Computed values

formula	theory	nearest-neighbor Cu distance at the step foot [Å]	Bader charge at the step's foot [e]	absolute value of the Hirshfeld magnetic moment at the step's foot [Bohr magnetons]
single manganese adatom at a close-packed step of Cu(100)	r2SCAN+rVV10	2.53	0.62	4.65